First-principles data

- B1 P1 S3 (P213): HSE06 calculated minimum direct band gap 3.70 eV
- Gd1 Ge1 K1 Se4 (P21): r²SCAN+rVV10 calculated minimum direct band gap 2.03 eV
- cesium tungstate (Cs2WO4) (C2/m): HSE06 calculated minimum direct band gap 6.37 eV
- lithium lanthanum orthosilicate (LiLaSiO4) (P21/c): HSE06 calculated minimum direct band gap 6.76 eV
- LiBaAlSb2 (P3m1): HSE06 calculated minimum direct band gap 0.26 eV
- Bi1 N1 O1 Th2 (I-4m2): r²SCANh calculated minimum direct band gap 1.12 eV, density 10.79 g/cc, energy above the lowest-energy combination of other phases -72 meV/atom
- zinc fluoride (ZnF2) (Fd-3m): PBE calculated minimum direct band gap 4.31 eV; vs experiment: ZnF2 (P42/mnm): band gap 7.0 eV
- Cs1 Rb1 S2 (Imm2): HSE06 calculated minimum direct band gap 2.97 eV